{"formula": "SiHMe3 adsorbed on bare rutile TiO2(110)", "case": "coverage 0.87 per nm², reacted: split into SiC3H9 (on O) and OH (with O from the surface, unbound), 1 Si-H bond opened", "xc": "HSE06-D3//r²SCAN+rVV10", "remark": "not checked against measurements; electrons probably enter the slab's conduction band, so it's sensitive to the cell and method; depends on the slab's thickness; other products may be lower", "energy change on reactive adsorption of the gas-phase molecule (negative if exothermic) [eV]": -0.74}
{"formula": "Si2H6 on clean GaN(10-10)", "case": "coverage 1.01 per nm², reacted: split into Si2H4 (on N) and 2 × H (on Ga), 2 Si-H bonds opened", "xc": "rev-vdW-DF2//r²SCAN+rVV10", "remark": "not checked against measurements; other products may be lower", "energy change on reactive adsorption of the gas-phase molecule (negative if exothermic) [eV]": -4.08}
{"formula": "clean monoclinic HfO2(-111) substrate after H2Se adsorption", "case": "coverage 0.76 per nm², reacted: split into SeH (on Hf) and H (on O), 1 Se-H bond opened", "xc": "ωB97M-V//r²SCAN+rVV10", "remark": "not checked against measurements; other products may be lower", "energy change on reactive adsorption of the gas-phase molecule (negative if exothermic) [eV]": -2.04}
{"formula": "NH2 on mixed terminal-Cl/bridging-OH chlorinated α-Al2O3(0001) at 5.1 and 5.1 per nm² respectively", "case": "coverage 0.73 per nm², reacted: NH3 (with H from the surface, unbound)", "xc": "rev-vdW-DF2//r²SCAN+rVV10", "remark": "not checked against measurements; other products may be lower", "energy change on reactive adsorption of the gas-phase molecule (negative if exothermic) [eV]": -1.72}